1. a-SiO₂ with an OH site density of 4.1 sites/nm², reaction O-H* + MoCl5 → O-MoCl4* + HCl at a full inhibitor layer of (dimethylamino)dimethyl(3,3,3-trifluoropropyl)silane (bound by SiMe2(C2H4CF3)(NMe2) + H* → SiC5H10F3* + C2H7N; 2.1 per nm²), 1.45 nm² supercell, gas pressure 10 Pa: transition-state theory on r²SCAN+rVV10 (remark: not checked against measurements; an unconfirmed saddle; one patch of a glass that a learned potential made; the slab has a lower form; with estimated vibrations) log10 of the net turnover frequency in s⁻¹ at 250 °C, neglecting competing reactions -5.4, log10 of the net turnover frequency in s⁻¹ at 400 °C, neglecting competing reactions -4.4, log10 of the net turnover frequency in s⁻¹ at 550 °C, neglecting competing reactions -3.6
2. clean (100)-oriented TiN surface, reaction [C6H5O3P]H* + MoCl5 → [C6H5O3P]MoCl4* + HCl at a full inhibitor layer of phenylphosphonic acid (bound by PhPO3H2 → PC6H6O3* + ½ H2; 4.5 per nm²), less one molecule per cell,, 1.78 nm² supercell, gas pressure 10 Pa: transition-state theory on r²SCAN+rVV10 (remark: not checked against measurements; an unconfirmed saddle; each molecule is taken to wait as the bound ion; the adsorbed precursor is ionized, so this holds only at about one per cell; with estimated vibrations) log10 of the net turnover frequency in s⁻¹ at 250 °C, neglecting competing reactions -9.8, log10 of the net turnover frequency in s⁻¹ at 400 °C, neglecting competing reactions -5.2, log10 of the net turnover frequency in s⁻¹ at 550 °C, neglecting competing reactions -2.8
3. bare tungsten(110), reaction Zr(NMe2)4 → Zr(NMe2)3* + NMe2* (Zr(NMe2)4 = tetrakis(dimethylamido)zirconium) at a full inhibitor layer of butanethiol (bound by BuSH → C4H9S* + ½ H2; 6.1 per nm²), less one molecule per cell,, 1.48 nm² supercell, gas pressure 10 Pa: transition-state theory on r²SCAN+rVV10 (remark: not checked against measurements; a surface atom is drawn up, over an unknown barrier; from a constrained structure, not a true saddle; the final products' energy is unknown; the reference layer relaxed to a lower form; with estimated vibrations) log10 of the net turnover frequency in s⁻¹ at 150 °C, neglecting competing reactions -63.7, log10 of the net turnover frequency in s⁻¹ at 250 °C, neglecting competing reactions -52.8, log10 of the net turnover frequency in s⁻¹ at 350 °C, neglecting competing reactions -45.3
4. OH-terminated monoclinic HfO₂(-111) (2.3 terminal and 2.3 bridging OH nm⁻²), reaction [C4H9S]* + HfCl4 → Cl* + [C4H9S]HfCl3* at a full inhibitor layer of butanethiol (bound by BuSH + OH* → C4H9S* + H2O; 3.8 per nm²), 1.31 nm² supercell, gas pressure 10 Pa: transition-state theory on rev-vdW-DF2//r²SCAN+rVV10 (remark: not checked against measurements; from a constrained structure, not a true saddle; in the adsorbed product the ligand only bridges to the surface; the product can fall back, so it assumes a further step that takes 1 s; the top may be a constrained point on the way into the layer; the top of the way in, as none of the reaction's own was located; with estimated vibrations) log10 of the net turnover frequency in s⁻¹ at 150 °C, neglecting competing reactions -0.3, log10 of the net turnover frequency in s⁻¹ at 250 °C, neglecting competing reactions -2.2, log10 of the net turnover frequency in s⁻¹ at 350 °C, neglecting competing reactions -4.2